Computed values

In experiments on Pd (Fm-3m), a = 3.88 Å. Within r2SCAN, Pd (Fm-3m, No. 225) (remark: a lower, probably false magnetic state was set aside) is found to have an a of 3.910 Å.

Within RPBE, a surface Ta vacancy on Si/Ta-terminated Ta2Si(110) (CuAl2 structure) (unreconstructed, termination with the lowest surface energy) (remark: the same calculation in r2SCAN missed its lab check on pure metals' adatoms; a lower path may exist; this ideal face wouldn't be stable in equilibrium) is found to have a migration barrier across [001] of 4.70 eV.

Within optB88-vdW//rev-vdW-DF2, TaF5 on N-terminated ε-TaN(10-11) (remark: the same calculation in rev-vdW-DF2 missed its lab check on binding energies; some starts fell apart, so it may be short-lived) is found to have a harmonic free energy of adsorption at 10 Pa and 200 °C of -2.06 eV, a harmonic free energy of adsorption at 10 Pa and 300 °C of -1.77 eV and a harmonic free energy of adsorption at 10 Pa and 400 °C of -1.48 eV.

Within LDA, a 4-layer stack of WSi2N4 in AbBcBbA BcCaCcB AbBcBbA BcCaCcB stacking (stacking sequence read from the bottom up, capital letters denote anions) (remark: not checked against measurements) is found to have a lattice constant a (taken from the isolated layer and kept fixed) of 2.885 Å, a potential step (top vacuum minus bottom vacuum) of 139.7 mV and a vertical 2D polarization (up is positive) of 1.237 pC/m.

Within HSE06 on r2SCAN geometries, a Zn atom (neighbours O at 1.93, 1.94, 1.96 and 2.28 Å; nearest metal Zn at 2.84 Å; 2.06 Å from the defect) at an O vacancy (charge +1; the missing O was bonded to 1 Ga and 3 Zn; nearest metals Zn at 1.9 Å, Zn at 2.0 Å, Zn at 2.1 Å, Ga at 2.1 Å and Ga at 3.2 Å) in amorphous Ga-Zn-O with Ga:Zn = 1:1 (remark: not checked against measurements; a learned potential made the glass; the isotropic part lacks core polarization; this form is never the stable one in HSE06) is found to have an isotropic HFCC of ⁶⁷Zn of 69.5 MHz, a principal ⁶⁷Zn hyperfine coupling constant of smallest magnitude of 64.9 MHz, a ⁶⁷Zn HFC tensor principal value of intermediate magnitude of 66.3 MHz and a ⁶⁷Zn hyperfine coupling Azz (largest-magnitude principal value) of 77.2 MHz.

MnP-type RhSi(011) (axes b < a < c), Si-terminated, with an atomic Rh adlayer (1.58 nm² of surface per periodic cell) was studied in rev-vdW-DF2 (remark: not checked against measurements; the surface itself rearranges; lies above a mixture of thinner and denser layers in rev-vdW-DF2), where its E_f per adsorbate at 7.6 nm⁻² (average, referenced to bulk Rh) equals 0.44 eV, its E_f per adsorbate at 10.1 nm⁻² (average, referenced to bulk Rh) equals 0.38 eV and its E_f per adsorbate at 15.2 nm⁻² (average, referenced to bulk Rh) equals 0.33 eV.

An N atom (bonded to 2 H and C, and to Al of the surface) of intact adsorbed aniline on bare α-Al2O3(0001) (coverage 0.73 per nm²) was studied in PBEsol ΔSCF on r2SCAN+rVV10 geometries (remark: not checked against measurements), where its N 1s XPS chemical shift vs. N bonded to 2 H and C in gas-phase aniline (C6H5NH2) equals 1.64 eV.

Within rev-vdW-DF2, Al(hfac)(CH3)2 adsorbed on Cu(111) (hfac: hexafluoroacetylacetonate) is found to have a change in zero-point vibrational energy (ZPVE) upon adsorption of -0.01 eV, a Bader charge on the adsorbate (net) of -0.10 e, a work-function difference between the surface with and without the adsorbate, one adsorbate per 1.41 nm² of -0.12 eV and a highest harmonic wavenumber of the adsorbate of 3154 cm⁻¹.

the reaction Mo(C6H6)2* + O* → Mo(C6H6)* + cyclo[CH(O)CHCHCHCHCH]* on Mo(110) precovered with 9.1 O per nm² (1.75 nm² of surface per periodic cell) was studied in rev-vdW-DF2 (remark: this method missed its lab check on clean surfaces' barriers; the barrier may be far too high, as the path may not begin at the reactant's lowest pose; a lower path, on which other bonds change too, may exist; DFT didn't follow the whole path), where its activation barrier from reactants adsorbed at infinite separation equals 1.52 eV.

Mo substituting for W adjacent to V_S in free-standing monolayer 2H-WS2 was studied in rev-vdW-DF2 (remark: not checked against measurements), where its formation energy when neutral (from bcc Mo, bcc W and α-S) equals 2.74 eV.

Within scalar-relativistic MP2, an isolated pair of neutral Sn and Ba atoms (lowest electronic state found, relative to the separate atoms) (remark: not checked against measurements) is found to have an energy relative to the separated atoms at R = 0.45 Å of 5021.7 eV, an energy relative to the separated atoms at R = 0.5 Å of 3700.4 eV, an energy relative to the separated atoms at R = 0.6 Å of 2056.9 eV, an energy relative to the separated atoms at R = 0.7 Å of 1223.9 eV, an energy relative to the separated atoms at R = 0.8 Å of 778.6 eV and an energy relative to the separated atoms at R = 0.9 Å of 496.1 eV.

Within HSE06 on r2SCAN+rVV10 geometries, a substitutional Mo atom occupying the Nb site at the (11-20) wall between 180° domains in R3c LiNbO3 (Y-type wall, q = +1, defect at (0.5, 0.5, 0.5) in the rhombohedral cell of the paraelectric parent, 82 Å² of wall per defect) (remark: not checked against measurements; uncorrected for its images' field, which can attract the wall) is found to have a barrier to the wall stepping through the defect in the more favorable direction of 0.217 eV, a domain-wall step barrier through the defect, harder direction of 0.217 eV, an overall barrier to wall passage through the defect, lower-barrier direction of 0.337 eV and an overall DW propagation barrier across the defect site (harder direction) of 0.338 eV.

The band of the antisymmetric As-H stretch of AsH2 bonded to Ge (one mode per cell) at the reacting site after the step AsH3(g) → AsH2* + H* (at the two atoms of one dimer (bare Ge and bare Ge)) on otherwise H-covered Si(001)-2×1 (2.4 nm² cell) was studied in rev-vdW-DF2 (remark: the product may have lower forms), where its harmonic frequency equals 2081 cm⁻¹.

the deprotonation of [V(H2O)6]²⁺ in water to give [V(OH)(H2O)5]⁺ and H⁺ was studied in ωB97M-V/SMD//B3LYP-D4 with no outer waters and a literature proton hydration energy (remark: this method missed its lab check; the method's mean absolute error on like measurements is 4.1 log units), where its −log₁₀ Ka (T = 25 °C) equals 10.1 and its ΔG° of reaction at 25 °C equals 57.5 kJ/mol.

Within ωB97M-V/SMD//B3LYP-D4 with no outer waters, the aqueous conversion of [In(C2H6O7P2)(OH)(H2O)3] (octahedral, singlet, ligand bound by 2 phosphoryl O, protonated at alcohol O and phosphoryl O ×2) to [In(C2H6O7P2)(OH)(H2O)4] (octahedral, singlet, ligand bound by 1 phosphoryl O, protonated at alcohol O and phosphoryl O ×2) (balanced by liquid water; ligand, in any protonation state: 1-hydroxyethane-1,1-diphosphonate) (remark: not checked against measurements) is found to have a standard ΔG at 25 °C of 21.4 kJ/mol.

A H interstitial defect neighboring an O vacancy in hafnon (HfSiO4) (charge -2, spin 1/2, about C1 symmetry, nucleus: O with 1 Si at 1.72 Å and 2 Hf at 2.09 to 2.21 Å, 3.79 Å from the atom with the most spin) was studied in DD-PBE0 on HSE06 geometries, where its Fermi contact hyperfine coupling a_iso of ¹⁷O equals -23.1 MHz, its ¹⁷O anisotropic hfi parameter (A∥ − a)/2 equals -2.51 MHz and its local spin population from Voronoi analysis equals 0.019 electrons.